compound	case	method	remark	result
hydroxylated α-cristobalite SiO2(101) with 4.9 single silanols per nm²	etch step (*CH2)(*O)2SiF + H(g) → (*O)2SiHF + *CH2• (H• breaking the Si-C back bond, from the Si side; CH2 in place of one of the site's O neighbours), 1.63 nm² surface cell	rev-vdW-DF2//r2SCAN+rVV10	r2SCAN+rVV10 missed its lab check on barriers; semilocal DFT tends to lower or remove radicals' barriers	activation energy Ea, referenced to the adsorbed state 0.70 eV; relative energy of the transition state, with the separated reactants as zero 0.64 eV; activation energy of the reverse reaction 0.28 eV; Ea,overall (largest rise from any state to a later one) 0.70 eV
otherwise H-saturated Si(001)(2×1)	reaction GeH3* → GeH* + H2(g) (elimination from an adsorbed fragment; the group's H leaves with one of its own H atoms) at the two atoms of one dimer (Si-GeH3 and Si-H), 2.36 nm² surface cell	HSE06-D3(BJ)//r2SCAN+rVV10	not checked against measurements; a higher saddle may lie on the way; the surface rearranged as it relaxed	barrier height 1.76 eV; ΔE‡_rev (adsorbed products) 0.42 eV
clean Ru(0001)	reaction RuCp2 → Ru(C5H5)* + C5H5* (dissociative adsorption), 1.01 nm² surface cell	RPBE//r2SCAN+rVV10	r2SCAN+rVV10 missed its lab check on barriers; a higher saddle may lie on the way; crowded by its periodic images; the saddle covers only a later part of the step; the saddle may be that of another motion	barrier height with respect to the start of the path 0.11 eV; ΔE‡ measured from the infinitely separated reactants 0.07 eV; activation energy of the reverse reaction 0.71 eV
otherwise H-saturated Si(001)(2×1)	reaction SiH2Cl2(g) → SiH2Cl* + Cl* (dissociative adsorption) at the two atoms of one dimer (bare Ge and bare Ge), 2.36 nm² surface cell	RPBE//r2SCAN+rVV10	r2SCAN+rVV10 missed its lab check on barriers	Ea (relative to the adsorbed state) 0.44 eV; ΔE‡ measured from the infinitely separated reactants 0.52 eV; activation energy of the reverse reaction 1.38 eV; Ea,overall (largest energy increase from any state to a later one) 0.52 eV
borophosphosilicate glass (Si28B6P4O75, B:P:Si = 3:2:14)	reaction Si-O + H2 → Si-H + H-O of one molecule with one Si-O bond, single reaction site chosen for low E_product, 1.62 Å bond, first shell of attacked Si: 4 O, of leaving O: 1 B and 1 Si, θ(Si–O–B) = 121°	r2SCAN on r2SCAN+rVV10 geometries	barely checked against measurements; the glass is a bond-switching model; other bonds change too; probably about 0.2 eV too low, to judge by coupled cluster on molecules	energy barrier relative to the most stable pre-reaction complex at the bond 2.24 eV
bare TiN(100)	reaction [C6H6N]* + RuCp2 → C5H5* + [C6H6N]Ru(C5H5) (RuCp2 = bis(cyclopentadienyl)ruthenium) at a full inhibitor layer of aniline (bound by aniline → C6H6N* + ½ H2; 4.5 per nm²), 1.78 nm² cell	r2SCAN+rVV10	not checked against measurements; from a constrained structure, not a true saddle; its electronic state is in doubt	activation energy Ea referenced to the adsorbed state 4.84 eV
clean Cu(111)	reaction RuO4 → RuO3* + O*, 0.88 nm² supercell	rev-vdW-DF2//r2SCAN+rVV10	r2SCAN+rVV10 missed its lab check on barriers; a higher saddle may lie on the way	activation energy Ea referenced to the adsorbed state 0.79 eV; transition-state level, with the zero of energy at the separated reactants -1.79 eV
a-HfO2 with a surface OH coverage of 6.7 per nm²	reaction C2H5O* + H* → EtOH at a full inhibitor layer of ethanol (bound by EtOH + OH* → C2H5O* + H2O; 5.9 per nm²), 1.19 nm² supercell	HSE06-D3(BJ)//r2SCAN+rVV10	r2SCAN+rVV10 missed its lab check on layers' densities and losses; one patch of a glass that a learned potential made	activation energy Ea 0.57 eV; reaction energy to the adsorbed products 0.21 eV; reaction energy including product desorption 1.08 eV; desorption energy E_des of the gas-phase product 0.86 eV
β-Si3N4(0001) slab covered with 6.0 F/nm² and 6.0 NH/nm²	etch step (*N)2(*NH)SiF + HF(g) + HF(g) → (*N)2SiF2···*NH2 + HF(g) (HF adding across the Si-N back bond (to *NH), with a second HF as the proton's relay), 1.50 nm² surface cell	RPBE//r2SCAN+rVV10	r2SCAN+rVV10 missed its lab check on barriers; a lower path may exist	forward barrier from the adsorbed state 1.39 eV; transition-state energy minus the sum of the isolated reactant energies 1.18 eV; ΔE‡_rev (adsorbed products → TS) 0.45 eV
glassy Zr2Al2O7	reaction Zr-O + H2O → Zr-OH + H-O of one molecule with one Zr-O bond, representative scissile bond of 2.06 Å, attacked Zr center 8-fold coordinated by O, departing O 3-fold by Zr, angled 111° and 121° from that bond	PBE0-D3(BJ) on r2SCAN+rVV10 geometries	barely checked against measurements; a learned potential made the glass; other bonds change too; probably about 0.2 eV too low, to judge by coupled cluster on molecules; the search is unsure in glasses with a metal; the highest of 2 saddles; includes the molecule's move from another atom, where it may react more easily; the attacked bond doesn't fully break; a higher saddle may lie on the way	energy barrier relative to the most stable pre-reaction complex at the bond 1.31 eV
fluorinated α-Al2O3(0001), with 10.2 F per nm²	ligand transfer F* + SiCl2(CH3)2 → Cl* + SiFCl(CH3)2, which hands Cl to a top Al atom (originally bonded to 2 O and 2 F), 1.37 nm² cell	rev-vdW-DF2//r2SCAN+rVV10	r2SCAN+rVV10 missed its lab check on barriers; the starting site has a lower form	activation energy Ea, referenced to the adsorbed state 0.50 eV; relative energy of the transition state, with the separated reactants as zero -0.05 eV; barrier for the reverse step, starting from the adsorbed products 0.46 eV; overall barrier height with desorption, max(Ej − Ei) for state j after state i 0.50 eV
hydroxylated β-Ga2O3(010), with 5.8 terminal OH and 5.8 bridging OH per nm²	reaction O-H* + (O)2GaEt* → (O)3Ga* + C2H6 (later ligand exchange; following O-H* + GaEt3 → O-GaEt2* + C2H6 and then O-H* + O-GaEt2* → (O)2GaEt* + C2H6; the grafted Ga is bonded to two O and two OH of the surface), 1.37 nm² cell	rev-vdW-DF2//r2SCAN+rVV10	r2SCAN+rVV10 missed its lab check on barriers	barrier height 1.53 eV; ΔE‡_rev (adsorbed products) 1.31 eV